Simulation summary

We ran r2SCAN+rVV10 on Rb2(N3)I (P4/mbm, No. 127) and found that its static k value is 5.5.
We ran r2SCAN on VCuBe4 (F-43m, No. 216) and found that its magnetization M is 0.00 μ_B/atom.
When LiRh2Sn (Fm-3m, No. 225) is calculated with PBEsol, the electrical resistivity at 300 K is 3.9 μΩ cm.
When NaNb3S6 (P-31m, No. 162) is calculated with r2SCAN, the ρ is 3.94 g/cm³, the energy above the lowest-energy combination of other phases is 47 meV atom⁻¹, the cohesive energy of the solid is 5.12 eV per atom and the total DOS at the Fermi energy is 0.49 per eV per atom.
We ran r2SCAN on Y3Al (Pm-3m, No. 221) and found that its formation enthalpy is -0.19 eV per atom.
We ran r2SCAN+rVV10 on Mg3CdTa2O9 (P3, No. 143) and found that its formation enthalpy is -2.89 eV per atom.
When NaSi2P3 (Cmc21) is calculated with r2SCAN+rVV10 (remark: without LO-TO splitting), the highest-frequency Γ mode without LO–TO splitting is 507 1/cm.
When vacancy-ordered double perovskite thallium zirconium chloride is calculated with HSE06, the computed smallest valence-to-conduction band separation at the same k-point is 4.71 eV.
When SrLaNi4P4 (P4/nmm, No. 129) is calculated with PBEsol, the fully quasi-harmonic average linear thermal expansivity at 300 K using the PBEsol functional is 26.4 ×10⁻⁶ K⁻¹, the fraction of the positive thermal expansion canceled by negative-Grüneisen modes at 300 K (PBEsol) is 0.0 % and the 0 K bulk modulus × (average linear CTE at 300 K)² from PBEsol is 37.2 J/(m³ K²).
When Mg2TiO4 (magnesium orthotitanate) (Imma, No. 74) (temperature: 300) is calculated with r2SCAN, the lattice thermal conductivity along the most conductive direction at 300 K (BTE, r2SCAN) is 18.05 W m⁻¹ K⁻¹, the average lattice thermal conductivity κL at 300 K without isotope scattering (Boltzmann transport equation, r2SCAN) is 16.51 W m⁻¹ K⁻¹, the fractional four-phonon contribution to the inverse lifetime of heat-carrying phonons at 300 K from Boltzmann transport theory at the r2SCAN level is 4 % and the thermal-conductivity-weighted median phonon mean free path at 300 K from r2SCAN BTE calculations is 66.6 nm.
We ran r2SCAN, for the best-conducting or the mean polarisation on Li2Ga2Al (R-3m, No. 166) and found that its lowest plasmon energy for the most conductive or the average polarisation is 13.49 eV.
We ran HSE06 on TaPtAl (F-43m) and found that its magnetization M is 0.00 μ_B/atom.
When V12P7 (P-6, No. 174) is calculated with PBEsol, quasi-harmonic to first order, the average αL (PBEsol, 300–1000 K) is 8.4 ×10⁻⁶ K⁻¹, the direction-averaged linear CTE at 300 K from PBEsol is 7.4 ×10⁻⁶ K⁻¹, the PBEsol Grüneisen parameter γ at 300 K is 1.65 and the PBEsol temperature derivative of pressure at constant volume at 300 K is 4.74 MPa/K.
When BaGa2Te4 (I-4, No. 82) is calculated with HSE06, the computed smallest valence-to-conduction band separation at the same k-point is 2.38 eV.
When Hg2PdF4 (Immm, No. 71) is calculated with HSE06, the computed Eg is 2.92 eV.
When NaCdBi (F-43m, No. 216) is calculated with PBEsol, quasi-harmonic to first order, the direction-averaged linear CTE at 300 K from PBEsol is 22.6 ×10⁻⁶ K⁻¹, the PBEsol Grüneisen parameter γ at 300 K is 1.59 and the PBEsol temperature derivative of pressure at constant volume at 300 K is 2.26 MPa/K.
We ran r2SCAN on Sn2SbTe2 (I4/m, No. 87) and found that its ρ is 6.45 g/cm³, its energy above the lowest-energy combination of other phases is 56 meV atom⁻¹, its cohesive energy of the solid is 2.88 eV per atom and its total DOS at the Fermi energy is 0.08 per eV per atom.
When InAlS3 (R3m) is calculated with r2SCAN+rVV10, the magnetization M is 0.00 μ_B/atom.
When ScCu2Ge2 (I4/mmm, No. 139) is calculated with r2SCAN, the magnetization M is 0.00 μ_B/atom.
We ran r2SCAN+D4 on LuGeTe4 (Cmcm) and found that its magnetization M is 0.00 μ_B/atom.
When Cs2RbCdI4Cl (I4/mcm, No. 140) is calculated with r2SCAN+rVV10, the cell volume per atom is 42.6 Å^3/atom.
When ThBe2Ge2 (I4/mmm, No. 139) is calculated with PBEsol, the magnetization M is 0.00 μ_B/atom.
We ran r2SCAN on Li7PbSi2 (Cmmm, No. 65) and found that its computed Eg is 0.00 eV.
When inverse perovskite Ba3SiO is calculated with HSE06, the computed smallest valence-to-conduction band separation at the same k-point is 0.70 eV, the ρ is 4.92 g/cm³ and the energy above the lowest-energy combination of other phases is -3 meV atom⁻¹.
When NaLiBr2 (Pmn21) is calculated with r2SCAN, the largest squared coupling factor of the longitudinal thickness mode is 18.6 %, the d33,max is 40.1 pC/N, the largest e33 over all crystal orientations is 0.56 C m⁻², the maximum longitudinal piezoelectric voltage coefficient is 456.2 mV m/N, the hydrostatic piezoelectric coefficient dh is 13.7 pC/N and the largest shear piezoelectric strain constant is 41.7 pC/N.
We ran derived from HSE06 and from r2SCAN's bands fitted to HSE06's (with spin-orbit coupling) on Rb2Ca2TeO6 (C2/m) and found that its bandgap calculated with spin–orbit coupling (SOC) is 4.39 eV.
We ran r2SCAN+rVV10 on CeAc2O4F2 (P-3m1, No. 164) and found that its cell volume per atom is 16.1 Å^3/atom.
We ran r2SCAN on Ru2GaAl2 (I4mm) and found that its magnetization M is 0.00 μ_B/atom.
When SrCd2As2 (P-3m1, No. 164) is calculated with evGW0, the computed Eg is 0.96 eV.
We ran HSE06+D3 on beta-antimony(III,V) oxide (C2/c, No. 15) and found that its magnetization M is 0.00 μ_B/atom.
When K2TeS2 (Cmc2_1, No. 36) is calculated with an optimally tuned hybrid with spin-orbit coupling, the computed Eg is 2.20 eV.
We ran HSE06 on AgBiF4 (I41/amd) and found that its computed smallest valence-to-conduction band separation at the same k-point is 4.84 eV.